First-principles data

## amorphous SiO2 surface with a coverage of 4.1 OH/nm², etch step (*O)SiF3 + HCl(g) + NH3(g) → *OH + NH3(g) + SiClF3(g) (HCl breaking the last Si-O back bond, with NH3 as the proton's relay; once the site has reacted with 2 HF), scission of the 1.60 Å bond at the Si with starting bonds Si-F 1.56, 1.57, 1.57 Å and Si-O 1.60 Å, in-plane cell area 1.45 nm²
HSE06-D3(BJ)//r²SCAN+rVV10 with a CCSD(T) cluster correction results
remark: r2SCAN+rVV10 missed its lab check on barriers; a barrierless path may exist; a higher saddle may lie on the way; one patch of a glass that a learned potential made; one site of one small amorphous model; the product is barely a minimum; the saddle covers only a later part of the step; the saddle covers only part of the step; the surface is metastable, as it has a lower form
activation energy of the reverse reaction starting from the adsorbed products: 0.01 eV